DFT results

Compound & Space group & Case & Method & Remark & Result & lab value \\
\hline
cubic perovskite BaFeO$_3$ & - & Cs-on-Ba substitution, 1 in 8 & PBEsol+DMFT & - & largest lasting moment of a d shell in the paramagnet 3.738 μB; largest instantaneous moment of a d shell 3.905 μB & - \\
Cs4SnPb3Br12 & I4/m & - & PBEsol & - & calculated band gap 1.27 eV & - \\
RuNi$_4$Si$_{10}$ & #166 & - & HSE06 & - & energy of formation -0.38 eV/atom & - \\
zinc silicate & #121 & - & MACE-MPA-0 (machine-learned potential) & without LO-TO splitting & top optical phonon 855 cm-1 & - \\
SrLa$_2$ZrO$_6$ & #146 & - & HSE06 & - & lattice constant a 6.010 Å; lattice constant c 15.33 Å & - \\
Au$_5$SiSb & #123 & neutral Sb interstitial, 28-atom cell & PBEsol & - & density of states within about 0.4 eV of the Fermi level 0.299 states/eV per atom & - \\
Ca$_3$LaTi$_4$O$_{12}$ & #6 & Hf-on-Ti substitution (site 2 of 2), 1 in 8 & PBEsol & - & density of states within about 0.4 eV of the Fermi level 0.222 states/eV per atom & - \\
CoPtNi$_3$Al$_3$ & #6 & neutral Al-on-Ni antisite (site 2 of 3), 24-atom cell, from the pure elements & r2SCAN & - & defect formation energy 0.12 eV & - \\
MgCd$_2$Te$_3$ & #4 & neutral vacant Cd site (site 1 of 2), 24-atom cell, from the pure elements & HSE06 & doubtful: it includes the strain energy of another functional's geometry & defect formation energy 3.54 eV & - \\
Fe$_2$Ir$_3$Zn & #123 & - & LDA & - & density of states within about 0.2 eV of the Fermi level 0.939 states/eV per atom; spin polarisation near the Fermi level 2.43 %; largest spin moment on one atom 1.655 μB & - \\
TiPt$_2$Ga(10$\bar{1}$0) slab & #194 & 10.9 Å film & WC & - & density of states within about 0.2 eV of the Fermi level 0.609 states/eV per atom & - \\
ZrPtSe$_4$ & #12 & P-on-Se substitution (next to 3 Pt), 1 in 24 & rVV10 & - & calculated widest gap near the Fermi level 0.202 eV; calculated gap between filled and empty levels 0.000 eV & - \\
Y4Au3Zn & P4/mmm & (110) surface, 5.0 Å film & vdW-DF-cx & - & density of states within about 0.2 eV of the Fermi level 1.006 states/eV per atom & - \\
Ga3PAsSb & P3m1 & neutral P-on-Ga antisite (next to 3 As and 1 P), 36-atom cell, from the pure elements & r2SCAN & - & defect formation energy 2.72 eV & - \\
VW$_2$CN$_2$ & #187 & Zr-on-W substitution, 1 in 8 & PBEsol & - & substitution energy -1.31 eV & - \\
scheelite-type calcium molybdate & #88 & - & PET-OMat-S (machine-learned potential) & - & shear modulus (Hill average) 31.93 GPa; Young's modulus (Hill average) 83.57 GPa; elastic constant C11 125.7 GPa; elastic constant C12 55.77 GPa; elastic constant C13 46.08 GPa; elastic constant C33 110.8 GPa & shear modulus = 40 GPa, Young's modulus = 103 GPa, C11 = 144 GPa (powellite, single crystal, 298 K), C12 = 64.8 GPa (single crystal, 293 K), C13 = 47 GPa (powellite, single crystal, 298 K), C33 = 126.5 GPa (tetragonal, single crystal, 298 K) \\